Calculated properties

r2SCAN meta-GGA gives Au1 Cd3 Cu2 Mg2 [C222, orthorhombic] an energy of formation of -0.10 eV/atom. r2SCAN meta-GGA predicts that Ge3 Ni2 Sc2 [Cmcm, orthorhombic] (-0.5% biaxial strain in the (001) plane) has a density of states within about 0.4 eV of the Fermi level of 0.434 states/eV per atom, an energy relative to the unstrained cell of 0.613 meV/atom and a mean in-plane stress, positive in tension of -1.218 GPa. r²SCAN-L predicts that As1 B2 P1 [R3m, rhombohedral] (+1.2% biaxial strain in the (10-10) plane) has a mean electron mass of 0.32 m_e. HSE06+D3 predicts that S [P21/c, monoclinic] (-3.6% uniaxial strain along [001]) has a computed smallest direct gap of 3.581 eV, an energy relative to the unstrained cell of 0.977 meV/atom and a uniaxial stress, positive in tension of -0.263 GPa. r²SCAN+SOC predicts that O2 Ta1 [I41/a, tetragonal] (+1.5% shear strain between [110] and [001]) has a hole mass (harmonic mean over directions) of 2.546 m_e, an energy relative to the unstrained cell of 0.846 meV/atom and a shear stress of 1.542 GPa. r2SCAN meta-GGA predicts that Cd1 Pb2 S3 [Immm, orthorhombic] has an energy of formation of -0.67 eV/atom. DFT (PBEsol) gives Cl1 Cs2 I3 Mg1 [Immm, orthorhombic] (remark: without LO-TO splitting) a top optical phonon of 212 cm-1. r²SCAN+SOC gives Al1 Ir1 Li1 Nb1 [P-42m, tetragonal] a density of states within about 0.4 eV of the Fermi level of 0.190 states/eV per atom. DFT (PBEsol) gives S3 Se2 Zn5 [R3m, rhombohedral] (-0.75% uniaxial strain along [0001]) a hole mass (harmonic mean over directions) of 0.354 m_e, an energy relative to the unstrained cell of 0.468 meV/atom and a uniaxial stress, positive in tension of -0.852 GPa. r2SCAN meta-GGA predicts that Cu3 Pd4 Sn2 [C2/m, monoclinic] (+2% biaxial strain in the (100) plane) has a longest distance from Sn to its first shell of neighbours of 2.978 Å and a strain normal to the (100) plane of -1.588 %. DFT (PBEsol) predicts that F6 Mn1 Tc1 [Fm-3m, cubic] (spins alternating (001) planes) has a density of 3.463 g/cm³ and a mean distance to the nearest neighbour of 1.953 Å. r²SCAN+D3(BJ) gives Sn3 Ta2 Te10 [P-3m1, trigonal] (+3% biaxial strain in the (0001) plane, other dimensions held) a density of states within about 0.4 eV of the Fermi level of 0.504 states/eV per atom, an energy relative to the unstrained cell of 16.93 meV/atom and a mean in-plane stress, positive in tension of 2.828 GPa.